Computed values

When a neutral vacant Sr site (Va_Sr) in tetragonal Sr₂Ir₄SnSb₃ [P-4m2] (30 atoms per supercell) is calculated with HSE12s, the N(E) within ~0.4 eV of E_F is 0.421 states/eV per atom.
When tetragonal Mg₂Rh₂Si [P4/mbm] is calculated with DFT-LDA, the N(E) within ~0.4 eV of E_F is 0.410 states/eV per atom.
When SnAgAuInBi [P3m1] is calculated with AM05, the N(E) within ~0.4 eV of E_F is 0.403 states/eV per atom.
When the neutral He interstitial (Heᵢ) in tetragonal Ag₂Cu [P4/mmm] (24 atoms per supercell) is calculated with HSE06 hybrid DFT, the N(E) within ~0.4 eV of E_F is 0.205 states/eV per atom.
When Cu substituting for In in D019 Ti3In [P63/mmc] (25% Cu) is calculated with DFT (PBEsol), the N(E) within ~0.4 eV of E_F is 1.359 states/eV per atom.
We ran r2SCAN+SOC on hexagonal YPd₃AuB [P6/mmm] and found that its N(E) within ~0.4 eV of E_F is 0.371 states/eV per atom.
We ran HISS on Zn substituting for Ga in Pt4GaSi [P4/mmm] (1 in 4) and found that its N(E) within ~0.4 eV of E_F is 0.156 states/eV per atom.
When tetragonal LaCu₆Si₂ [P4/mmm] is calculated with HSE06 hybrid DFT, the N(E) within ~0.4 eV of E_F is 0.301 states/eV per atom.
We ran HSE06 hybrid DFT on a neutral vacant Ni site (Va_Ni) in trigonal Pt₂Ni₂Cu₂Al₉ [P-3m1] (45 atoms per supercell) and found that its N(E) within ~0.4 eV of E_F is 0.194 states/eV per atom.
When Te substituting for S in LiYbS2 [R-3m] (1 in 14) is calculated with DFT (PBEsol), the N(E) within ~0.4 eV of E_F is 3.003 states/eV per atom.
We ran HSE06 hybrid DFT on a neutral Zr vacancy in Zr4Ni7Ge6 [Im-3m] (34-atom cell) and found that its N(E) within ~0.4 eV of E_F is 0.524 states/eV per atom.
We ran r2SCAN meta-GGA on a neutral vacant Ir site (Va_Ir) in tetragonal W₂IrRh [I4/mmm] (32 atoms per supercell) and found that its N(E) within ~0.4 eV of E_F is 0.552 states/eV per atom.
When W incorporated on the Mo sublattice (W_Mo) (site 3 of 4) in triclinic TaMo₄Se₁₀ [P1] (substituted fraction x = 1/8) is calculated with DFT (PBEsol), the N(E) within ~0.4 eV of E_F is 0.355 states/eV per atom.
When a neutral Ba vacancy in BaScB2O6 [R-3] (40-atom cell) is calculated with HSE06 hybrid DFT, the N(E) within ~0.4 eV of E_F is 0.379 states/eV per atom.
We ran HSE06+D3(BJ) on monoclinic SbSe [Cm] and found that its N(E) within ~0.4 eV of E_F is 0.071 states/eV per atom.
We ran r2SCAN meta-GGA on a neutral Pt-on-Fe antisite in FePt2Ni5 [Cmmm] (32-atom cell) and found that its N(E) within ~0.4 eV of E_F is 0.942 states/eV per atom, its spin polarisation of the electronic states near the Fermi level is -65.44 %, its total spin magnetic moment of the cell is 28.79 μB and its maximum atom-resolved spin moment is 3.308 μB.
We ran HSE06 hybrid DFT on Rh incorporated on the Co sublattice (Rh_Co) in C15 NbCo₂ (substituted fraction x = 1/16) and found that its N(E) within ~0.4 eV of E_F is 0.873 states/eV per atom.
We ran HSE06 hybrid DFT on Ti substituting for Yb in YbAs [Fm-3m] (1 in 16) and found that its N(E) within ~0.4 eV of E_F is 0.935 states/eV per atom.
When BaAu2AlSn [Cmme] is calculated with BEEF-vdW, the N(E) within ~0.4 eV of E_F is 0.485 states/eV per atom.
We ran DFT-LDA on Al incorporated on the Si sublattice (Al_Si) (5-fold site) in orthorhombic MgLa₂Cu₄Si₃ [C222] (substituted fraction x = 1/9) and found that its N(E) within ~0.4 eV of E_F is 0.472 states/eV per atom.
We ran v2-sregTM on W incorporated on the Ta sublattice (W_Ta) in triclinic Cr₂Ta₂C₃ [P-1] (substituted fraction x = 1/10) and found that its N(E) within ~0.4 eV of E_F is 0.514 states/eV per atom.
When substitutional In (In_Al) (site 1 of 4) in trigonal Al [P31m] (substituted fraction x = 1/54) is calculated with MVS (remark: doubtful), the N(E) within ~0.4 eV of E_F is 0.415 states/eV per atom.
When Sn incorporated on the Al sublattice (Sn_Al) in cubic Y₃AlN [Pm-3m] (substituted fraction x = 1/8) is calculated with DFT-LDA, the N(E) within ~0.4 eV of E_F is 0.425 states/eV per atom.
We ran optB86b-vdW on Sb substituting for Te (next to 1 Ti and 2 Zr) in HfZr2TiTe8 [P2/m] (1 in 16) and found that its N(E) within ~0.4 eV of E_F is 0.388 states/eV per atom.